Relaxed structures from a DFT study of O at the Σ5 (310)[001] symmetric tilt grain boundary in bcc W

They can include metastable forms and reference structures, such as a clean host or a free molecule. Learned potentials proposed many of the starting structures, and made any amorphous part.

A periodic cell (OW130), relaxed in r2SCAN with the first 15 atoms held:
131
Lattice="7.9225 5.0106 0 -7.9225 5.0106 0 0 0 26.6772" pbc="T T T"
W -6.338 4.475 0
W -3.169 4.475 0
W 0 4.475 0
W 3.169 4.476 0
W 6.338 4.475 0
W 0.373 1.506 1.23
W -4.381 6.518 1.23
W -1.212 6.517 1.23
W 1.957 6.517 1.23
W 5.126 6.517 1.23
W -0.372 1.506 25.447
W -5.125 6.518 25.447
W -1.957 6.517 25.447
W 1.212 6.517 25.447
W 4.381 6.517 25.447
W -4.455 3.513 2.146
W -1.286 3.512 2.146
W 1.883 3.513 2.145
W 5.053 3.512 2.145
W 0.299 8.523 2.145
W -6.031 5.499 3.16
W -2.861 5.5 3.161
W 0.308 5.498 3.161
W 3.477 5.498 3.16
W 6.645 5.498 3.161
W -2.861 2.51 4.171
W 0.309 2.508 4.174
W 3.477 2.51 4.173
W -1.276 7.52 4.172
W 1.893 7.521 4.174
W -4.448 4.507 5.163
W -1.279 4.508 5.161
W 1.889 4.507 5.16
W 5.059 4.508 5.159
W 0.306 9.517 5.159
W -1.276 1.5 6.155
W 1.894 1.498 6.156
W -2.859 6.51 6.159
W 0.309 6.508 6.156
W 3.478 6.508 6.157
W -2.86 3.502 7.168
W 0.309 3.506 7.168
W 3.477 3.504 7.17
W -1.272 8.518 7.166
W 1.896 8.514 7.173
W 0.311 0.496 8.159
W -4.447 5.503 8.166
W -1.28 5.506 8.166
W 1.892 5.503 8.166
W 5.059 5.503 8.162
W 0.311 7.501 9.149
W -1.274 2.489 9.15
W 1.898 2.491 9.155
W -2.864 7.501 9.155
W 3.48 7.503 9.153
W -6.019 4.513 10.185
W -2.853 4.51 10.169
W 0.309 4.51 10.172
W 3.474 4.516 10.169
W 6.645 4.507 10.162
W 0.287 1.478 11.164
W -4.454 6.485 11.156
W -1.29 6.499 11.178
W 1.891 6.495 11.184
W 5.056 6.503 11.175
W -4.365 3.477 12.108
W -1.204 3.48 12.112
W 1.917 3.509 12.098
W 5.162 3.548 12.083
W 0.366 8.493 12.095
W -3.001 5.527 13.268
W 3.167 5.515 13.339
W 0.017 5.571 13.319
O -4.756 6.619 13.337
W -6.51 5.527 13.411
W 6.318 5.573 13.358
W -5.145 3.477 14.568
W -1.955 3.482 14.582
W 1.174 3.549 14.596
W 4.419 3.512 14.579
W -0.385 8.491 14.564
W -0.297 1.49 15.498
W -5.056 6.486 15.52
W -1.876 6.489 15.511
W 1.278 6.505 15.501
W 4.442 6.497 15.493
W -6.656 4.512 16.507
W -3.491 4.515 16.492
W -0.309 4.509 16.515
W 2.861 4.516 16.509
W 6.026 4.511 16.505
W -1.897 2.492 17.529
W 1.279 2.492 17.523
W -3.483 7.503 17.522
W -0.311 7.501 17.527
W 2.857 7.504 17.524
W -0.308 0.496 18.511
W -5.063 5.504 18.511
W -1.898 5.508 18.518
W 1.275 5.505 18.514
W 4.443 5.504 18.512
W -3.482 3.504 19.503
W -0.314 3.508 19.51
W 2.86 3.505 19.508
W -1.894 8.518 19.509
W 1.274 8.514 19.509
W -1.895 1.498 20.521
W 1.274 1.499 20.518
W -3.479 6.509 20.52
W -0.31 6.51 20.522
W 2.859 6.509 20.52
W -5.061 4.507 21.515
W -1.893 4.506 21.517
W 1.276 4.508 21.518
W 4.446 4.507 21.517
W -0.308 9.519 21.516
W -3.481 2.51 22.504
W -0.312 2.509 22.506
W 2.858 2.51 22.505
W -1.896 7.519 22.504
W 1.273 7.52 22.506
W -6.646 5.499 23.516
W -3.477 5.5 23.517
W -0.308 5.498 23.516
W 2.86 5.5 23.516
W 6.029 5.498 23.517
W -5.055 3.513 24.533
W -1.886 3.513 24.533
W 1.283 3.513 24.533
W 4.452 3.513 24.532
W -0.302 8.523 24.532

A periodic cell (OW130), relaxed in r2SCAN with the first 15 atoms held:
131
Lattice="7.9225 5.0106 0 -7.9225 5.0106 0 0 0 26.6772" pbc="T T T"
W -6.338 4.475 0
W -3.169 4.475 0
W 0 4.475 0
W 3.169 4.476 0
W 6.338 4.475 0
W 0.373 1.506 1.23
W -4.381 6.518 1.23
W -1.212 6.517 1.23
W 1.957 6.517 1.23
W 5.126 6.517 1.23
W -0.372 1.506 25.447
W -5.125 6.518 25.447
W -1.957 6.517 25.447
W 1.212 6.517 25.447
W 4.381 6.517 25.447
W -4.47 3.514 2.139
W -1.301 3.514 2.14
W 1.868 3.514 2.138
W 5.037 3.514 2.141
W 0.283 8.524 2.139
W -6.053 5.499 3.155
W -2.884 5.499 3.155
W 0.285 5.5 3.154
W 3.454 5.5 3.156
W 6.623 5.499 3.155
W -2.894 2.512 4.165
W 0.275 2.512 4.163
W 3.443 2.512 4.164
W -1.31 7.524 4.164
W 1.859 7.523 4.165
W 1.848 4.509 5.147
W -4.49 4.51 5.151
W -1.321 4.512 5.15
W 5.018 4.509 5.152
W 0.263 9.52 5.152
W -1.326 1.502 6.145
W 1.841 1.5 6.144
W -2.912 6.511 6.146
W 0.256 6.514 6.143
W 3.429 6.513 6.144
W -2.918 3.507 7.156
W 0.247 3.506 7.152
W 3.42 3.507 7.153
W -1.334 8.52 7.159
W 1.835 8.518 7.158
W -4.516 5.507 8.15
W 1.821 5.512 8.136
W 0.237 0.493 8.157
W -1.351 5.514 8.153
W 4.998 5.51 8.153
W -1.354 2.486 9.137
W 1.81 2.49 9.121
W -2.934 7.508 9.139
W 0.228 7.507 9.141
W 3.408 7.511 9.14
W -6.121 4.512 10.149
W 0.208 4.528 10.119
W 3.399 4.527 10.108
W -2.936 4.523 10.151
W 6.558 4.5 10.179
W -4.553 6.472 11.144
W 1.792 6.505 11.135
W 0.2 1.474 11.169
W -1.378 6.524 11.202
W 4.975 6.501 11.186
W 1.762 3.472 11.945
W -4.477 3.51 12.081
W -1.298 3.509 12.07
W 4.957 3.456 12.083
W 0.29 8.508 12.107
O 3.166 3.875 13.339
W 0.007 5.518 13.33
W 6.326 5.518 13.345
W -6.333 5.555 13.327
W 3.168 5.884 13.338
W -3.18 5.553 13.351
W -5.036 3.507 14.595
W -1.88 3.496 14.571
W 1.378 3.455 14.596
W -0.291 8.52 14.608
W 4.57 3.474 14.734
W -0.212 1.514 15.474
W -4.96 6.471 15.533
W -1.792 6.484 15.506
W 1.356 6.502 15.492
W 4.541 6.505 15.542
W -6.576 4.523 16.527
W -3.39 4.512 16.528
W -0.225 4.501 16.499
W 2.935 4.527 16.57
W 6.125 4.528 16.559
W -1.816 2.496 17.538
W 1.346 2.497 17.538
W -0.234 7.497 17.541
W 2.926 7.511 17.538
W -3.398 7.501 17.556
W -0.238 0.503 18.524
W -4.995 5.507 18.527
W -1.827 5.504 18.521
W 1.336 5.51 18.524
W 4.513 5.512 18.542
W -3.422 3.507 19.519
W -0.253 3.51 19.518
W 2.916 3.506 19.524
W -1.834 8.517 19.526
W 1.331 8.518 19.521
W -1.843 1.502 20.535
W 1.325 1.5 20.531
W -3.428 6.509 20.533
W -0.261 6.511 20.532
W 2.907 6.512 20.533
W -5.021 4.509 21.526
W -1.851 4.508 21.525
W 1.317 4.508 21.525
W 4.486 4.508 21.53
W -0.267 9.521 21.527
W -3.447 2.511 22.512
W -0.278 2.511 22.514
W 2.892 2.51 22.514
W -1.863 7.521 22.515
W 1.306 7.521 22.512
W -6.626 5.499 23.522
W -3.456 5.498 23.523
W -0.287 5.498 23.523
W 2.882 5.499 23.521
W 6.051 5.499 23.524
W -5.04 3.513 24.54
W -1.871 3.513 24.539
W 1.298 3.513 24.537
W 4.466 3.512 24.54
W -0.287 8.524 24.539

A periodic cell (OW130), relaxed in r2SCAN with the first 15 atoms held:
131
Lattice="7.9225 5.0106 0 -7.9225 5.0106 0 0 0 26.6772" pbc="T T T"
W -6.338 4.475 0
W -3.169 4.475 0
W 0 4.475 0
W 3.169 4.476 0
W 6.338 4.475 0
W 0.373 1.506 1.23
W -4.381 6.518 1.23
W -1.212 6.517 1.23
W 1.957 6.517 1.23
W 5.126 6.517 1.23
W -0.372 1.506 25.447
W -5.125 6.518 25.447
W -1.957 6.517 25.447
W 1.212 6.517 25.447
W 4.381 6.517 25.447
W -4.454 3.517 2.142
W -1.286 3.517 2.143
W 1.884 3.518 2.141
W 5.053 3.517 2.14
W 0.3 8.527 2.142
W -6.028 5.507 3.156
W -2.859 5.507 3.155
W 0.311 5.507 3.156
W 3.48 5.507 3.158
W 6.648 5.507 3.158
W -2.856 2.523 4.166
W 0.313 2.523 4.166
W 3.481 2.523 4.167
W -1.272 7.534 4.165
W 1.898 7.534 4.166
W -4.441 4.523 5.151
W -1.273 4.524 5.153
W 1.895 4.525 5.154
W 5.065 4.525 5.152
W 0.312 9.534 5.153
W -1.268 1.52 6.149
W 1.901 1.52 6.145
W -2.853 6.531 6.145
W 0.317 6.528 6.146
W 3.486 6.53 6.153
W -2.851 3.526 7.161
W 0.315 3.528 7.157
W 3.485 3.529 7.156
W -1.264 8.54 7.152
W 1.905 8.537 7.157
W -4.435 5.529 8.143
W -1.262 5.531 8.149
W 0.311 0.52 8.15
W 1.905 5.53 8.159
W 5.067 5.534 8.159
W -1.26 2.522 9.149
W 1.898 2.52 9.137
W -2.845 7.542 9.127
W 0.329 7.53 9.131
W 3.494 7.534 9.156
W -6.034 4.533 10.125
W -2.819 4.541 10.143
W 6.645 4.55 10.146
W 0.331 4.537 10.161
W 3.483 4.551 10.154
W -4.437 6.522 11.086
W -1.242 6.555 11.136
W 0.302 1.511 11.18
W 1.913 6.546 11.189
W 5.053 6.55 11.195
W -1.2 3.519 12.106
W 1.964 3.516 12.092
W 5.107 3.535 12.088
W -4.385 3.596 12.11
W 0.358 8.551 12.083
O -4.621 5.593 12.891
W 3.2 5.548 13.316
W 0.134 5.577 13.303
W -2.72 5.802 13.272
W 6.277 5.555 13.354
W -6.559 5.506 13.463
W -0.451 8.437 14.543
W -5.248 3.347 14.576
W -1.95 3.519 14.584
W 1.235 3.484 14.566
W 4.379 3.467 14.575
W -0.332 1.466 15.498
W 1.267 6.452 15.539
W 4.441 6.483 15.502
W -1.872 6.448 15.587
W -5.082 6.472 15.563
W -6.683 4.473 16.514
W -3.521 4.472 16.502
W -0.312 4.464 16.532
W 2.858 4.493 16.522
W 6.014 4.489 16.519
W -1.907 2.469 17.534
W 1.274 2.458 17.523
W -3.501 7.48 17.543
W 2.845 7.476 17.546
W -0.321 7.484 17.553
W -0.319 0.473 18.515
W -5.074 5.468 18.527
W -1.908 5.474 18.534
W 1.266 5.474 18.53
W 4.436 5.483 18.523
W -3.489 3.482 19.514
W -0.321 3.48 19.521
W 2.85 3.482 19.518
W -1.905 8.495 19.521
W 1.266 8.493 19.521
W -1.901 1.478 20.528
W 1.266 1.481 20.526
W -3.488 6.49 20.532
W -0.319 6.49 20.532
W 2.851 6.488 20.53
W -5.068 4.489 21.526
W -1.898 4.489 21.525
W 1.271 4.492 21.526
W 4.439 4.492 21.526
W -0.315 9.503 21.523
W -3.484 2.498 22.509
W -0.315 2.495 22.512
W 2.853 2.497 22.509
W -1.901 7.507 22.51
W 1.269 7.508 22.512
W -6.65 5.49 23.521
W -3.481 5.491 23.523
W -0.312 5.489 23.522
W 2.857 5.49 23.522
W 6.026 5.489 23.521
W -5.058 3.508 24.537
W -1.889 3.507 24.536
W 1.28 3.507 24.537
W 4.45 3.507 24.538
W -0.304 8.518 24.536

A periodic cell (OW130), relaxed in r2SCAN with the first 15 atoms held:
131
Lattice="7.9225 5.0106 0 -7.9225 5.0106 0 0 0 26.6772" pbc="T T T"
W -6.338 4.475 0
W -3.169 4.475 0
W 0 4.475 0
W 3.169 4.476 0
W 6.338 4.475 0
W 0.373 1.506 1.23
W -4.381 6.518 1.23
W -1.212 6.517 1.23
W 1.957 6.517 1.23
W 5.126 6.517 1.23
W -0.372 1.506 25.447
W -5.125 6.518 25.447
W -1.957 6.517 25.447
W 1.212 6.517 25.447
W 4.381 6.517 25.447
W -4.454 3.517 2.14
W -1.284 3.517 2.142
W 1.884 3.517 2.142
W 5.053 3.517 2.143
W 0.3 8.528 2.141
W -6.027 5.507 3.158
W -2.859 5.506 3.158
W 0.31 5.507 3.156
W 3.479 5.507 3.155
W 6.649 5.506 3.156
W -2.856 2.523 4.165
W 0.314 2.523 4.166
W 3.483 2.522 4.166
W -1.272 7.533 4.166
W 1.897 7.533 4.167
W -4.442 4.525 5.152
W -1.272 4.523 5.153
W 1.897 4.523 5.151
W 5.066 4.523 5.153
W 0.311 9.535 5.154
W -1.268 1.517 6.146
W -2.853 6.53 6.149
W 0.316 6.53 6.145
W 3.486 6.53 6.145
W 1.901 1.518 6.153
W -2.848 3.529 7.152
W 0.321 3.525 7.157
W 3.487 3.525 7.16
W -1.269 8.537 7.157
W 1.901 8.539 7.156
W 1.903 5.528 8.143
W 5.077 5.53 8.149
W 0.32 0.519 8.16
W -4.439 5.534 8.159
W -1.274 5.53 8.15
W -1.256 2.518 9.131
W -2.845 7.532 9.149
W 0.313 7.53 9.137
W 3.493 7.541 9.127
W 1.909 2.522 9.156
W -2.861 4.55 10.146
W 0.304 4.532 10.125
W 3.519 4.54 10.142
W 6.669 4.536 10.161
W -6.023 4.55 10.154
W 1.901 6.521 11.086
W 5.096 6.554 11.136
W 0.328 1.535 11.189
W -4.453 6.549 11.195
W -1.282 6.521 11.18
W -4.4 3.533 12.088
W -1.226 3.54 12.083
W 5.138 3.519 12.106
W 1.954 3.596 12.11
W 0.379 8.525 12.092
O 1.72 5.591 12.892
W -6.306 5.545 13.315
W 6.471 5.572 13.303
W 3.619 5.81 13.273
W -3.23 5.554 13.354
W -0.219 5.504 13.462
W -2.037 3.425 14.542
W 1.089 3.345 14.576
W -5.127 3.466 14.576
W 4.387 3.52 14.583
W -0.349 8.493 14.566
W -0.317 1.44 15.538
W -5.066 6.482 15.501
W -1.916 6.475 15.498
W 4.466 6.448 15.589
W 1.257 6.472 15.563
W -6.649 4.493 16.523
W -3.492 4.489 16.519
W -0.345 4.472 16.514
W 2.817 4.472 16.502
W 6.026 4.463 16.532
W 1.261 2.465 17.546
W -3.491 7.48 17.533
W -0.31 7.468 17.523
W 2.837 7.479 17.543
W -1.906 2.473 17.553
W -0.318 0.463 18.53
W -5.071 5.482 18.523
W -1.904 5.483 18.515
W 1.264 5.468 18.527
W 4.43 5.473 18.534
W -3.49 3.483 19.521
W -0.319 3.482 19.521
W 2.849 3.482 19.513
W -1.905 8.49 19.521
W 1.266 8.492 19.518
W -1.903 1.479 20.532
W 1.267 1.477 20.53
W -3.486 6.489 20.528
W -0.318 6.491 20.526
W 2.85 6.489 20.532
W -5.068 4.492 21.526
W -1.9 4.492 21.523
W 1.27 4.489 21.527
W 4.44 4.489 21.525
W -0.314 9.502 21.526
W -3.485 2.496 22.511
W -0.315 2.497 22.512
W 2.854 2.497 22.509
W -1.9 7.506 22.512
W 1.269 7.507 22.509
W -6.65 5.49 23.522
W -3.481 5.489 23.521
W -0.312 5.49 23.521
W 2.857 5.491 23.523
W 6.026 5.489 23.522
W -5.058 3.507 24.538
W -1.888 3.508 24.536
W 1.28 3.507 24.537
W 4.449 3.507 24.536
W -0.304 8.518 24.537

A periodic cell (OW130), relaxed in r2SCAN with the first 15 atoms held:
131
Lattice="7.9225 5.0106 0 -7.9225 5.0106 0 0 0 26.6772" pbc="T T T"
W -6.338 4.475 0
W -3.169 4.475 0
W 0 4.475 0
W 3.169 4.476 0
W 6.338 4.475 0
W 0.373 1.506 1.23
W -4.381 6.518 1.23
W -1.212 6.517 1.23
W 1.957 6.517 1.23
W 5.126 6.517 1.23
W -0.372 1.506 25.447
W -5.125 6.518 25.447
W -1.957 6.517 25.447
W 1.212 6.517 25.447
W 4.381 6.517 25.447
W -4.454 3.512 2.14
W -1.285 3.513 2.144
W 1.884 3.514 2.142
W 5.053 3.513 2.143
W 0.3 8.524 2.143
W -6.028 5.501 3.156
W -2.86 5.501 3.157
W 0.309 5.5 3.157
W 3.478 5.5 3.159
W 6.647 5.5 3.157
W -2.858 2.513 4.168
W 0.311 2.512 4.168
W 3.48 2.513 4.168
W -1.273 7.522 4.166
W 1.895 7.523 4.168
W -4.445 4.509 5.15
W -1.276 4.511 5.156
W 1.892 4.511 5.155
W 5.062 4.512 5.154
W 0.309 9.521 5.155
W -1.271 1.504 6.149
W 1.898 1.505 6.149
W -2.855 6.514 6.151
W 0.313 6.512 6.151
W 3.482 6.514 6.152
W -2.854 3.508 7.163
W 0.312 3.51 7.162
W 3.482 3.511 7.163
W -1.269 8.521 7.155
W 1.899 8.518 7.162
W -4.443 5.503 8.136
W 0.315 0.506 8.154
W -1.273 5.51 8.156
W 1.894 5.511 8.156
W 5.067 5.516 8.156
W 0.313 7.508 9.144
W 3.485 7.512 9.149
W -1.264 2.501 9.153
W 1.895 2.504 9.153
W -2.853 7.519 9.151
W 6.673 4.54 10.136
W -6.033 4.513 10.155
W -2.852 4.515 10.158
W 0.32 4.519 10.17
W 3.486 4.534 10.152
W -4.451 6.467 11.058
W 0.314 1.502 11.202
W -1.282 6.505 11.165
W 1.882 6.506 11.168
W 5.062 6.523 11.187
W -4.397 3.518 12.104
W -1.205 3.518 12.116
W 1.952 3.526 12.138
W 5.183 3.579 12.071
W 0.361 8.505 12.103
O 3.742 2.389 12.873
W -3.157 5.543 13.331
W 0.012 5.564 13.334
W -6.417 5.468 13.393
W 3.165 5.641 13.353
W 6.32 5.562 13.356
W -5.116 3.471 14.583
W -1.953 3.49 14.584
W 1.191 3.491 14.589
W 4.365 3.515 14.602
W -0.395 8.489 14.572
W -0.308 1.477 15.513
W -5.087 6.476 15.549
W -1.891 6.486 15.521
W 1.275 6.495 15.508
W 4.454 6.495 15.519
W -6.658 4.496 16.52
W -3.483 4.508 16.516
W -0.313 4.508 16.518
W 2.859 4.507 16.513
W 6.024 4.508 16.523
W -1.897 2.488 17.536
W 1.267 2.486 17.535
W -3.483 7.5 17.53
W -0.313 7.498 17.532
W 2.853 7.497 17.534
W -0.313 0.487 18.522
W -5.067 5.497 18.523
W -1.899 5.501 18.523
W 1.268 5.501 18.525
W 4.441 5.5 18.525
W -3.483 3.501 19.513
W -0.315 3.5 19.515
W 2.855 3.502 19.512
W -1.897 8.509 19.515
W 1.271 8.51 19.517
W -1.897 1.493 20.529
W 1.272 1.494 20.527
W -3.481 6.505 20.527
W -0.313 6.504 20.526
W 2.856 6.505 20.528
W -5.063 4.504 21.523
W -1.895 4.503 21.523
W 1.274 4.503 21.524
W 4.443 4.503 21.523
W -0.31 9.513 21.522
W -3.481 2.506 22.509
W -0.312 2.506 22.51
W 2.856 2.506 22.509
W -1.898 7.517 22.51
W 1.272 7.516 22.509
W -6.647 5.496 23.52
W -3.478 5.497 23.52
W -0.31 5.496 23.52
W 2.86 5.496 23.52
W 6.029 5.496 23.521
W -5.056 3.511 24.535
W -1.887 3.511 24.536
W 1.282 3.511 24.536
W 4.451 3.511 24.536
W -0.302 8.522 24.536

A periodic cell (OW129), relaxed in r2SCAN with the first 15 atoms held:
130
Lattice="7.9225 5.0106 0 -7.9225 5.0106 0 0 0 26.6772" pbc="T T T"
W -6.338 4.475 0
W -3.169 4.475 0
W 0 4.475 0
W 3.169 4.476 0
W 6.338 4.475 0
W 0.373 1.506 1.23
W -4.381 6.518 1.23
W -1.212 6.517 1.23
W 1.957 6.517 1.23
W 5.126 6.517 1.23
W -0.372 1.506 25.447
W -5.125 6.518 25.447
W -1.957 6.517 25.447
W 1.212 6.517 25.447
W 4.381 6.517 25.447
W -4.464 3.517 2.152
W -1.295 3.517 2.15
W 1.874 3.517 2.155
W 5.043 3.517 2.15
W 0.29 8.528 2.156
W -6.047 5.503 3.169
W -2.878 5.505 3.174
W 0.292 5.503 3.169
W 3.46 5.504 3.17
W 6.629 5.504 3.17
W -2.885 2.516 4.182
W 0.284 2.516 4.186
W 3.453 2.515 4.183
W -1.299 7.525 4.182
W 1.869 7.527 4.184
W -4.479 4.514 5.174
W -1.309 4.515 5.173
W 1.859 4.517 5.178
W 5.03 4.514 5.171
W 0.277 9.526 5.179
W -1.313 1.508 6.174
W 1.855 1.507 6.17
W -2.897 6.52 6.185
W 0.272 6.516 6.17
W 3.442 6.515 6.172
W -2.901 3.515 7.181
W 0.272 3.512 7.193
W 3.439 3.51 7.186
W -1.319 8.522 7.18
W 1.847 8.524 7.188
W 0.251 0.506 8.197
W -4.496 5.521 8.182
W -1.328 5.522 8.181
W 1.847 5.513 8.196
W 5.009 5.517 8.181
W -1.327 2.514 9.173
W 1.849 2.502 9.178
W -2.916 7.534 9.21
W 0.248 7.51 9.174
W 3.423 7.516 9.164
W -6.084 4.535 10.189
W -2.926 4.533 10.186
W 0.239 4.538 10.195
W 3.449 4.506 10.209
W 6.566 4.535 10.162
W 0.237 1.494 11.21
W -4.503 6.522 11.233
W -1.416 6.511 11.202
W 1.809 6.521 11.191
W 4.975 6.51 11.178
W -4.486 3.492 12.09
W -1.283 3.496 12.104
W 1.906 3.525 12.083
W 0.254 8.479 12.074
O -1.671 8.709 13.099
W -3.158 5.448 13.315
W -6.355 5.496 13.343
W -0.021 5.549 13.343
W 6.308 5.694 13.312
W 3.139 5.588 13.361
W 4.554 3.458 14.345
W -5.082 3.479 14.582
W -1.893 3.463 14.588
W 1.259 3.485 14.558
W -0.263 8.466 14.649
W -4.965 6.521 15.402
W -0.237 1.465 15.48
W -1.822 6.454 15.477
W 1.343 6.475 15.491
W 4.511 6.477 15.474
W 2.939 4.482 16.44
W -6.584 4.512 16.51
W -3.43 4.505 16.493
W -0.248 4.495 16.498
W 6.068 4.493 16.484
W -1.844 2.474 17.508
W 1.337 2.481 17.496
W -3.428 7.499 17.462
W -0.254 7.489 17.515
W 2.912 7.486 17.511
W -0.262 0.487 18.496
W -5.014 5.504 18.483
W -1.849 5.493 18.495
W 1.325 5.493 18.491
W 4.488 5.491 18.486
W -3.439 3.496 19.493
W -0.267 3.496 19.489
W 2.902 3.497 19.48
W -1.857 8.505 19.483
W 1.315 8.507 19.495
W -1.86 1.489 20.507
W 1.311 1.491 20.506
W -3.442 6.504 20.495
W -0.274 6.501 20.506
W 2.894 6.501 20.505
W -5.031 4.504 21.503
W -1.863 4.501 21.504
W 1.306 4.5 21.501
W 4.474 4.5 21.501
W -0.28 9.512 21.503
W -3.457 2.504 22.495
W -0.287 2.505 22.494
W 2.882 2.506 22.494
W -1.872 7.515 22.492
W 1.296 7.515 22.495
W -6.63 5.496 23.509
W -3.461 5.497 23.505
W -0.293 5.495 23.509
W 2.877 5.496 23.508
W 6.045 5.496 23.508
W -5.046 3.512 24.526
W -1.877 3.512 24.527
W 1.292 3.512 24.524
W 4.462 3.512 24.525
W -0.292 8.522 24.526

A periodic cell (OW130), relaxed in r2SCAN with the first 15 atoms held:
131
Lattice="7.9225 5.0106 0 -7.9225 5.0106 0 0 0 26.6772" pbc="T T T"
W -6.338 4.475 0
W -3.169 4.475 0
W 0 4.475 0
W 3.169 4.476 0
W 6.338 4.475 0
W 0.373 1.506 1.23
W -4.381 6.518 1.23
W -1.212 6.517 1.23
W 1.957 6.517 1.23
W 5.126 6.517 1.23
W -0.372 1.506 25.447
W -5.125 6.518 25.447
W -1.957 6.517 25.447
W 1.212 6.517 25.447
W 4.381 6.517 25.447
W -4.462 3.517 2.141
W -1.292 3.516 2.14
W 1.877 3.517 2.141
W 5.046 3.516 2.141
W 0.292 8.527 2.141
W -6.039 5.506 3.157
W -2.87 5.504 3.156
W 0.298 5.505 3.155
W 3.468 5.505 3.156
W 6.637 5.504 3.155
W -2.874 2.519 4.165
W 0.296 2.52 4.166
W 3.465 2.519 4.165
W -1.289 7.53 4.165
W 1.88 7.53 4.164
W -4.464 4.52 5.153
W -1.296 4.519 5.151
W 1.874 4.52 5.151
W 5.044 4.52 5.151
W 0.289 9.53 5.151
W -1.295 1.514 6.144
W 1.875 1.514 6.148
W -2.877 6.525 6.145
W 0.289 6.523 6.144
W 3.46 6.525 6.146
W -2.879 3.522 7.155
W 0.287 3.52 7.158
W 3.459 3.523 7.156
W -1.299 8.532 7.156
W 1.873 8.529 7.153
W 0.28 0.513 8.148
W 5.041 5.526 8.148
W -4.468 5.525 8.154
W -1.307 5.523 8.153
W 1.865 5.53 8.15
W -1.307 2.511 9.134
W 1.868 2.525 9.129
W -2.884 7.513 9.142
W 0.273 7.52 9.133
W 3.458 7.521 9.139
W -6.054 4.502 10.12
W 0.268 4.544 10.145
W 3.46 4.544 10.143
W -2.885 4.523 10.162
W 6.608 4.525 10.152
W 0.269 1.474 11.124
W -4.479 6.515 11.155
W -1.329 6.517 11.181
W 5.034 6.521 11.186
W 1.854 6.564 11.157
W -4.423 3.521 12.099
W -1.249 3.512 12.091
W 5.076 3.513 12.107
W 1.927 3.761 12.077
W 0.301 8.521 12.073
O 1.829 1.827 12.414
W 6.305 5.53 13.344
W -0.019 5.564 13.342
W -3.162 5.512 13.358
W 3.175 5.627 13.365
W -6.462 5.347 13.609
W -5.055 3.421 14.619
W -1.913 3.471 14.573
W 1.263 3.514 14.614
W 4.385 3.478 14.577
W -0.368 8.443 14.585
W -0.269 1.461 15.506
W -5.025 6.464 15.547
W -1.876 6.472 15.506
W 1.3 6.478 15.518
W 4.495 6.477 15.534
W -3.446 4.487 16.534
W -0.281 4.486 16.513
W 2.884 4.495 16.525
W 6.047 4.484 16.522
W -6.631 4.467 16.55
W -1.867 2.468 17.536
W 1.295 2.467 17.541
W -3.459 7.486 17.54
W -0.295 7.475 17.537
W 2.881 7.479 17.546
W -0.291 0.472 18.523
W -5.046 5.481 18.528
W -1.876 5.486 18.525
W 1.293 5.484 18.526
W 4.466 5.484 18.531
W -3.462 3.487 19.522
W -0.294 3.488 19.519
W 2.875 3.486 19.52
W -1.879 8.496 19.519
W 1.289 8.493 19.527
W -1.88 1.482 20.531
W 1.288 1.481 20.532
W -3.464 6.493 20.532
W -0.297 6.492 20.531
W 2.872 6.492 20.532
W -5.05 4.494 21.527
W -1.881 4.493 21.526
W 1.287 4.493 21.525
W 4.456 4.493 21.528
W -0.297 9.505 21.525
W -3.471 2.498 22.512
W -0.302 2.499 22.512
W 2.867 2.499 22.512
W -1.887 7.509 22.511
W 1.282 7.508 22.514
W -6.64 5.49 23.523
W -3.471 5.49 23.523
W -0.303 5.49 23.523
W 2.867 5.491 23.523
W 6.036 5.49 23.523
W -5.051 3.508 24.538
W -1.883 3.508 24.538
W 1.287 3.508 24.537
W 4.456 3.507 24.538
W -0.298 8.519 24.538
